Formula & Symmetry & Case & Method & Remark & Result & lab value \\
\hline
SnGe$_{6}$Si$_{3}$ & No. 8 & P$_{\mathrm{Si}}$ (site 1 of 3), 1 out of 9 & DFT-PBEsol & - & substitutional energy 0.4 eV & - \\
Mn2FeCoNi12 & I4/mmm & - & DFT-PBEsol & - & magnetic moment per atom 1.2 μB per atom & - \\
AgAlSeTe & No. 24 & neutral V$_{\mathrm{Ag}}$, relative to the pure elements, supercell of 32 atoms & SevenNet-0 (machine-learned potential) & - & E$_{f}$ 0.2 eV & - \\
calcium nitride fluoride(11$\bar{2}$0) surface & No. 166 & d$_{slab}$ = 7.1 Å & PBEsol+D3(BJ) & doubtful: it includes the strain energy of another functional's geometry & surface formation energy 1.5 J/m2 & - \\
AuCuSn$_{2}$ intermetallic & No. 58 & (001) slab, d$_{slab}$ = 8.7 Å & DFT-PBE & - & surface formation energy 0.7 J/m2 & - \\
CaF2-type cobalt disilicide(110) surface & - & d$_{slab}$ = 9.4 Å & DFT-PBE & doubtful: it includes the strain energy of another functional's geometry & surface formation energy 1.7 J/m2 & - \\
cassiterite (tin dioxide) & - & - & DFT-r2SCAN & doubtful: it includes the strain energy of another functional's geometry & enthalpy of formation -1.9 eV per atom & formation enthalpy = -138.8 kcal/mol (rutile) \\
potassium tetrachloropalladate(II) & No. 123 & neutral V$_{\mathrm{Cl}}$, 28-site supercell & PBE0@PBE & - & calculated HOMO-LUMO gap 2.559 eV; net magnetic moment of the simulation cell (spin only) 1 Bohr magnetons; largest atomic spin magnetic moment 0.589 Bohr magnetons & - \\
FeB-type TiSi & Pnma & (001) surface, 7.4 Å film & DFT-PBE & - & electron work function 4.1 eV & - \\
In$_{3}$Sn intermetallic & No. 139 & - & revPBE & - & highest phonon frequency at q = 0 for the cell used in the calculation 95.48 cm⁻¹ & - \\
ScHf$_{3}$Al$_{12}$ intermetallic & No. 99 & neutral V$_{\mathrm{Al}}$ (site 1 of 8), relative to the pure elements, supercell of 32 atoms & DFT-PBE & - & E$_{f}$ 2.0 eV & - \\
LaTi$_{2}$TaO$_{8}$ (lanthanum titanium tantalum oxide) & No. 119 & Sb$_{\mathrm{Ti}}$ (site 1 of 2), 1 out of 6 & DFT-r2SCAN & doubtful: the moment doesn't fit the electron count, so bands are partly filled on this k-mesh & net magnetic moment of the simulation cell (spin only) 0.778 Bohr magnetons; largest atomic spin magnetic moment 0.153 Bohr magnetons & - \\
Hf2Zr4CN5 & P3m1 & neutral C-on-N antisite (site 2 of 5), 36-atom cell, from the pure elements & DFT-PBE & doubtful: it includes the strain energy of another functional's geometry & E$_{f}$ 1.9 eV & - \\
ilmenite-type magnesium metastannate & - & - & SevenNet-l3i5 (machine-learned potential) & - & cell volume per atom 12 Å^3/atom & - \\
monoclinic AlNbO4 & C2/m & (100) surface, 11.6 Å film & DFT-PBE & doubtful: it includes the strain energy of another functional's geometry & surface formation energy 1.3 J/m2 & - \\
Fe4Ni & C2/m & (100) surface, 11.5 Å film & MACE-MPA-0 (machine-learned potential) & - & surface formation energy 2.8 J/m2 & - \\